compound  symmetry  case  theory  remark  volume [Å³ per atom]
Ag3PSe4  P-43m  -  SevenNet-l3i5 (machine-learned potential)  -  26.2
PbSn2Si  P3m1  -  LDA  -  30.2
Ag2Mg2Ca  I4/mmm  -1% (100) biaxial strain  HSE06  -  24.0
GaInSbP  P4/nmm  -  GAM  -  26.8
MgCuIr2  Cmm2  -  GGA-PBEsol  doubtful: it relaxed to a cell whose proportions differ from the given one's by over 8%  14.2
GaIr2Sc  Fm-3m  -  HSE06  -  14.9
CoFeMn2Ba2P4  C222  -  HSE06  doubtful: the cells may be in different spin or electronic states, so their differences needn't come from the stated change  17.7
HfTiPd2W2  Imm2  +0.75% uniaxial strain along [010]  GGA-PBEsol  -  16.8
ordered Mg0.5Hg0.5Te  C2/m  -  r²SCAN  -  31.7
GaIn3P2Sb2  Cm  under 3 GPa pressure  LDA  -  26.4
Ru2W3Ta2  R-3m  -  r²SCAN+SOC  -  15.8
SiGe4C  P3m1  -  GGA-PBEsol  -  18.6
chalcopyrite InAuTe2  -  -  PBEsol+SOC  -  32.5
TaKF6  Fm-3m  -  PET-MAD-S 1.6 (machine-learned potential)  -  23.5
Ba9Te2Se  C2/m  -  GGA-PBEsol  -  53.1
Ta3NbAs4S4  Pm  -  BEEF-vdW  -  18.3